Computed values

Calculations on Cd substituting for Ga in GaAlAsSb (space group Pmm2) (1 in 8) with TPSS (remark: doubtful: it includes the strain energy of another functional's geometry) yield a substitution energy E_sub of 0.81 eV.

With DFT-PBEsol, we obtain for Bi on the Hg site in tetragonal MnHg₂S₃ (space group #119) (on 1 of 8 sublattice sites) a substitution energy E_sub of 0.80 eV.

Calculations on Bi on the Se site (site 6 of 6) in trigonal HfZrSnSe₆ (space group #156) (on 1 of 24 sublattice sites) with PET-OMat-S+D3(BJ) (machine-learned potential) yield a substitution energy E_sub of 2.69 eV.

With r2SCAN+rVV10, we obtain for C on the N site in orthorhombic Hf₃ZnN (space group #63) (on 1 of 6 sublattice sites) a substitution energy E_sub of 1.86 eV.

With DFT-PBEsol, we obtain for P substituting for Se (site 1 of 3) in Zn6S2Se3Te (space group P3m1) (1 in 9) a substitution energy E_sub of 1.58 eV.

With DFT-r2SCAN, we obtain for Br substituting for S in In2Ga2SSe3 (space group P3m1) (1 in 4) (remark: doubtful: it includes the strain energy of another functional's geometry) a substitution energy E_sub of 0.92 eV.

With DFT-PBEsol, we obtain for As on the Sn site in rhombohedral GeSiCSn (space group #160) (on 1 of 7 sublattice sites) a substitution energy E_sub of 1.62 eV.

With PET-OMat-S (machine-learned potential), we obtain for Mn substituting for Sc (site 1 of 3) in Sc5AlN6 (space group C2/m) (1 in 15) a substitution energy E_sub of 3.55 eV.

With DFT-r2SCAN, we obtain for S substituting for N (next to 3 Si) in Sn3Si3N8 (space group P-6) (1 in 16) a substitution energy E_sub of 3.38 eV.

Calculations on In on the Ga site in zinc-blende gallium nitride (space group #216) (on 1 of 16 sublattice sites) with DFT-PBEsol yield a substitution energy E_sub of 1.55 eV.

Calculations on In on the Ge site in hexagonal ordered Ge₁.₅Si₁.₅N₄ (space group #174) (on 1 of 6 sublattice sites) with r2SCAN+D3(BJ) (remark: doubtful: it includes the strain energy of another functional's geometry) yield a substitution energy E_sub of 3.08 eV.

Calculations on Mn on the Bi site in a sheet of BiSbTe₃ (on 1 of 4 sublattice sites) with MACE-MPA-0 (machine-learned potential) yield a substitution energy E_sub of 0.39 eV.

Calculations on Bi on the Nb site in rhombohedral HfNbCN (space group #160) (on 1 of 7 sublattice sites) with SevenNet-l3i5 (machine-learned potential) yield a substitution energy E_sub of 6.10 eV.

With PET-OMAD-S (machine-learned potential), we obtain for Ga on the Al site (site 2 of 2) in monoclinic In₄Al₂N₅P (space group #8) (on 1 of 4 sublattice sites) a substitution energy E_sub of 1.35 eV.

Calculations on Sb on the S site (site 1 of 2) in hexagonal tungsten sulfoselenide (WSeS) (space group #187) (on 1 of 12 sublattice sites) with MACE-MPA-0+D3(BJ) (machine-learned potential) yield a substitution energy E_sub of 2.66 eV.

Calculations on S on the O site in tetragonal Mg₆SnPbO₂ (space group #139) (on 1 of 6 sublattice sites) with r2SCAN+rVV10 (remark: doubtful: it includes the strain energy of another functional's geometry) yield a substitution energy E_sub of 3.09 eV.

With MACE-MPA-0 (machine-learned potential), we obtain for Ga on the Cd site in rhombohedral ordered Cd₀.₅Zn₀.₅Te (space group #160) (on 1 of 7 sublattice sites) a substitution energy E_sub of 0.55 eV.

With r2SCAN+rVV10, we obtain for W substituting for Mo in TaMoSe4 (space group P-6m2) (under -0.75% of biaxial strain in the (0001) plane, 1 in 4) (remark: doubtful: it includes the strain energy of another functional's geometry) a substitution energy E_sub of 0.42 eV.

Calculations on Si on the Al site (4-fold site) in rhombohedral magnesium aluminate (MgAl₂O₄) (space group #160) (on 1 of 8 sublattice sites) with DFT-PBEsol yield a substitution energy E_sub of 3.82 eV.

With DFT-PBE, we obtain for Mg on the Si site (next to 2 Ge and 2 Si) in orthorhombic GeSi₅ (space group #44) (on 1 of 25 sublattice sites) a substitution energy E_sub of 1.99 eV.

With DFT-PBE, we obtain for Bi on the Sb site in tetragonal LaSbTe (space group #129) (on 1 of 8 sublattice sites) a substitution energy E_sub of 0.18 eV.

With DFT-PBEsol, we obtain for Zn on the Si site in cubic Co₃NiSi₈ (space group #221) (on 1 of 16 sublattice sites) a substitution energy E_sub of 1.24 eV.

With r2SCAN+SOC, we obtain for Zr on the Nb site in hexagonal ordered Ta₀.₈Nb₀.₂N (space group #187) (on 1 of 4 sublattice sites) a substitution energy E_sub of -0.20 eV.

With DFT-PBEsol, we obtain for Ag on the Mg site in cubic magnesium silicide (Mg₂Si) (space group #225) (on 1 of 32 sublattice sites) (remark: doubtful) a substitution energy E_sub of 0.56 eV.

With PET-OMat-S+D3(BJ) (machine-learned potential), we obtain for P on the Se site (site 1 of 2) in monoclinic ordered ZnSe₀.₅Te₀.₅ (space group #3) (on 1 of 6 sublattice sites) a substitution energy E_sub of 1.12 eV.

With DFT (LDA), we obtain for Al on the Mn site in monoclinic H₄FeMnO₄ (space group #10) (on 1 of 4 sublattice sites) (remark: not the ground state; doubtful: it includes the strain energy of another functional's geometry) a substitution energy E_sub of -3.79 eV.

With PBE+D3(BJ), we obtain for Bi substituting for Te in PtTe2 (space group P-3m1) (1 in 18) a substitution energy E_sub of 0.14 eV.

With MACE-MPA-0 (machine-learned potential), we obtain for O on the N site (next to 6 Sc) in trigonal Sc₂InN₃ (space group #164) (on 1 of 12 sublattice sites) a substitution energy E_sub of -2.82 eV.

With DFT (LDA), we obtain for Cd substituting for Ga (site 3 of 5) in In3Ga5N8 (space group P3m1) (1 in 15) (remark: doubtful: it includes the strain energy of another functional's geometry) a substitution energy E_sub of 3.34 eV.

With PET-OMat-S (machine-learned potential), we obtain for Pt on the Ag site (next to 1 Ag, 7 Cu and 4 Sn) in monoclinic AuAg₃Cu₈Sn₄ (space group #8) (on 1 of 6 sublattice sites) a substitution energy E_sub of -0.88 eV.

With PBE+D3(BJ), we obtain for I on the Se site (site 2 of 3) in trigonal Hf₂ZrSe₆ (space group #164) (on 1 of 24 sublattice sites) a substitution energy E_sub of 0.00 eV.

With PET-OMAD-S (machine-learned potential), we obtain for Al on the Si site (site 1 of 2) in tr6-calcium disilicide (on 1 of 16 sublattice sites) a substitution energy E_sub of 0.32 eV.